Simulation summary

1. Fe4NiAl3 (Cmmm, No. 65): PBEsol (remark: doubtful: the cell and its end members may not have kept one structure) mixing enthalpy with respect to Cmmm Fe5Al3 and Cmmm Ni5Al3 123.7 meV per atom